compound, space group, method, remark, formation energy per atom [eV per atom]
CdHfPd2, Fm-3m, vdW-DF2, doubtful: it includes the strain energy of another functional's geometry, -0.47